First-principles data

formula	symmetry	system	functional	remark	result	measured
rhombohedral GeTe	R-3m, no. 166	nanosheet, 4-layer-thick film	r2SCAN+rVV10	-	calculated band gap 0.00 eV	bulk GeTe (R3m): optical gap 0.8 eV (crystalline, approximate absorption edge, probably Burstein-shifted above the true gap)
BeSe	P4/nmm	Sb substituting for Se, 1 in 16	r2SCAN-L	-	calculated widest gap near the Fermi level 2.219 eV; calculated gap between filled and empty levels 0.000 eV	undoped BeSe (F-43m): band gap 4.2 eV
rhombohedral CsK₂InCl₆	R3, no. 146	Ba dopant on a K site (Ba_K) (site 2 of 2), 1 out of 6	PBEsol+D3(BJ)	-	net spin moment of the cell 1 μB; largest spin moment on one atom 0.265 μB	-
trigonal Ca₃Mg₄Y₂(0001) surface	P-3m1, no. 164	slab thickness = 10.2 Å	MS-B86bl	doubtful	density of states within about 0.2 eV of the Fermi level 1.001 states/eV per atom	-
monoclinic SrV₂O₅	P2₁/m, no. 11	neutral O vacancy defect (Va_O) (next to 1 V), 32 atoms/cell	TASK	-	net spin moment of the cell 2 μB; largest spin moment on one atom 2.404 μB	-
monoclinic TiSi₇C₈	Cm, no. 8	P dopant on a C site (P_C) (site 6 of 8), 1 out of 16	MVS	-	net spin moment of the cell 0.928 μB; largest spin moment on one atom 0.386 μB	-
trigonal In₂Ga₂PSb₃(11-20) surface	P3m1, no. 156	slab thickness = 4.3 Å	HSE06 hybrid DFT	-	calculated band gap 2.08 eV	-
orthorhombic Ta₂WVS₈	Pmm2, no. 25	P dopant on a S site (P_S) (next to 1 Ta and 2 V), 1 out of 16	DFT (PBEsol)	-	density of states within about 0.4 eV of the Fermi level 0.522 states/eV per atom; spin polarisation near the Fermi level -1.02 %; net spin moment of the cell 2.208 μB; largest spin moment on one atom 0.923 μB	-
rhombohedral MgAlInSnO₆	R3, no. 146	-	r2SCAN meta-GGA	-	density 5.785 g/cm³; mean distance to the nearest neighbour 1.977 Å; lattice constant a 5.182 Å; lattice constant c 14.10 Å; mean distance from In to its 6 nearest neighbours 2.194 Å; mean distance from Al to its 6 nearest neighbours 1.946 Å	-
orthorhombic Y₂Sc₄InN₇	Imm2, no. 44	neutral In-on-Y antisite defect (In_Y) (site 2 of 2), 28-atom host supercell, chemical potentials taken from the elemental phases	mBEEF	doubtful: it includes the strain energy of another functional's geometry	formation energy 4.06 eV	-
tetragonal Cs₂PbCl₂Br₂(001) surface	I4/mmm, no. 139	slab thickness = 8.9 Å	HISS+SOC	-	calculated smallest direct gap 2.594 eV	-
trigonal Mg₂Cd₃ZnS₆	P3m1, no. 156	In dopant on a Cd site (In_Cd) (site 1 of 3), 1 out of 12	DFT-LDA	doubtful: it includes the strain energy of another functional's geometry	substitution energy 1.00 eV	-
orthorhombic SrCu₂O₃	Cmmm, no. 65	Rb dopant on a Sr site (Rb_Sr), 1 out of 6	HSE06 hybrid DFT	-	density of states within about 0.4 eV of the Fermi level 0.206 states/eV per atom	-
ScGeTe	P4/nmm	(100) surface, 17.2 Å film	r2SCAN+SOC	doubtful: it includes the strain energy of another functional's geometry	surface energy 0.94 J/m²	-
trigonal MnFe₂Ni	P3m1, no. 156	-	r2SCAN meta-GGA	doubtful: the cell's symmetry or starting geometry may have kept it from a lower structure	density of states within about 0.4 eV of the Fermi level 0.946 states/eV per atom; spin polarisation near the Fermi level -65.96 %	-
tetragonal Ag₂CuInSe₄(100) surface	I-42m, no. 121	slab thickness = 3.6 Å	HSE06 hybrid DFT	-	calculated band gap 0.75 eV	-